Computed values

compound	symmetry	case	functional	remark	result	measured
La2AuZn	#123	(110) face, film 5.4 angstroms in thickness	DFT-PBE	-	average nearest-neighbour interatomic distance 3.049 angstrom; height difference between the highest and lowest nuclei in the film 2.838 angstrom; minimum atomic pair distance r_min 3.030 angstrom	-
zinc orthogermanate (Zn2GeO4)	#122	(110) face, film 12.6 angstroms in thickness	HSE06@PBE	-	calculated VBM–CBM gap 3.82 eV	bulk Zn2GeO4 (R-3): band gap 4.68 eV
BaPbSn2O6	#123	-	PBE0@PBE	-	calculated VBM–CBM gap 3.57 eV	-
Sr4PtAu3As4	#194	neutral Sr interstitial (Sr_{i}), 24-atom simulation cell	DFT (LDA)	doubtful	DOS near E_F (about ±0.4 eV) 0.218 states/eV per atom	-